Crystal	Space group	Functional	G [GPa]	Young's modulus E [GPa]
YCuGe	P63/mmc	r2SCAN+rVV10	62	154
Ti4Fe3Zn5	P-6m2	GGA-PBEsol	65	168
SrTh2H6	P-3m1	r2SCAN meta-GGA	36	93
NaBi2	C2/m	r2SCAN+rVV10	10	26